{"formula": "GaAl", "sg": "R-3m", "case": "substitutional Sn on the Ga site, 25% Sn", "xc": "PBE", "length of lattice vector a [Å]": 3.014, "average nearest-neighbor distance at the 12-coordinate dopant site [Å]": 2.998}
{"formula": "RuPdSi4", "sg": "R-3m", "case": "substitutional As on the Si site (10-fold site), 25% As", "xc": "PBE", "density of electronic states g(E) within roughly 0.4 eV on either side of the Fermi level [states/eV per atom]": 0.365}
{"formula": "GeSi2N4", "sg": "P21/m", "case": "(010) surface plane, 7.4 Å film", "xc": "HSE06@PBE", "electron affinity [eV]": 4.41}
{"formula": "PtGe4", "sg": "P4/nbm", "case": "(100) surface plane, 12.0 Å film", "xc": "PBEsol", "workfunction [eV]": 4.63}
{"formula": "GeSb2Se4", "sg": "R-3m", "case": "(11-20) surface plane, 9.7 Å film", "xc": "r2SCAN", "workfunction [eV]": 4.97}
{"formula": "GaAs", "case": "(110) surface plane, 8.2 Å film", "experiment": "bulk GaAs (F-43m): band gap = 1.5 eV (0 K)", "xc": "WC", "calculated direct band gap [eV]": 1.202}
{"formula": "SrCaOsH6", "sg": "F-43m", "case": "(110) surface plane, 10.4 Å film", "xc": "r2SCAN", "electron affinity [eV]": 1.74}
{"formula": "AlGaB2P4", "sg": "P3m1", "case": "neutral B-on-P antisite defect (site 2 of 4), 32-atom cell", "xc": "PBE", "total spin moment ms of the cell [μB]": 0.000, "max. atomic spin moment ms [μB]": 0.000}
{"formula": "CdSnO3", "sg": "C2/m", "xc": "r2SCAN", "remark": "doubtful: it includes the strain energy of another functional's geometry", "ΔEf [eV/atom]": -1.59}
{"formula": "V2HfTa2C5", "sg": "Immm", "xc": "PBEsol", "calculated E_gap [eV]": 0.00}
{"formula": "L1₁-ordered PtCu", "case": "(11-20) surface plane, 5.4 Å film", "xc": "MEAM (force field)", "surface energy σ [J m⁻²]": 1.96}
{"formula": "NbRh", "sg": "P4/mmm", "case": "substitutional Zr on the Nb site, 1 in 16", "xc": "LDA", "density of electronic states g(E) within roughly 0.4 eV on either side of the Fermi level [states/eV per atom]": 0.870}
{"formula": "NbMo", "sg": "Cmmm", "xc": "optB88-vdW", "density of electronic states g(E) within roughly 0.2 eV on either side of the Fermi level [states/eV per atom]": 0.628, "mean Fermi velocity ⟨vF⟩ [10⁵ m/s]": 7.573}
{"formula": "In5P2AsSb2", "sg": "R3m", "case": "(11-20) surface plane, 8.7 Å film", "xc": "r2SCAN", "electron affinity [eV]": 3.89}
{"formula": "PtS", "sg": "P42/mmc", "case": "(101) surface, 9.0 Å film", "xc": "PBEsol", "electron affinity [eV]": 5.12}
{"formula": "Nb2RuPt", "sg": "P4/mmm", "case": "neutral Ru-on-Nb antisite defect, 32-atom cell, from the pure elements", "xc": "PET-OMAD-S (machine-learned potential)", "formation enthalpy [eV]": 0.14}